With hybrid DFT (HSE06), we obtain for a complex of substitutional N on the O site and substitutional Y on the Zr site in monoclinic ZrO2 (No. 14) (lowest-energy structure taken separately for each charge) (remark: the supercell may bias an open shell's anisotropy; its two charges lie on unlike sites or axes; not checked against measurements) an ε(+3/+1) − E_VBM at ΔV/V = -1.5% (hydrostatic) of 1.690 eV, an ε(+3/+1) − E_VBM at ΔV/V = +1.5% (hydrostatic) of 1.760 eV, a Fermi level above EV at which the stable charge state changes between +3 and +1, with -2% biaxial strain in the (001) plane of 1.889 eV, a Fermi level above EV at which the stable charge state changes between +3 and +1, with +2% biaxial strain in the (001) plane of 1.645 eV, a thermodynamic transition level ε(+3/+1) relative to the valence band maximum, uniaxial stress along [100] giving -1% strain of 1.740 eV and a thermodynamic transition level ε(+3/+1) relative to the valence band maximum, uniaxial stress along [100] giving +1% strain of 1.702 eV.